{"formula": "monoclinic Fe9CoPt2 intermetallic", "sg": "C2/m, no. 12", "xc": "EAM (force field)", "bulk modulus [GPa]": 221}
{"formula": "tetragonal MnCo2Ni9 intermetallic", "sg": "P4/mmm, no. 123", "case": "4 GPa", "xc": "PBEsol", "bulk modulus [GPa]": 240}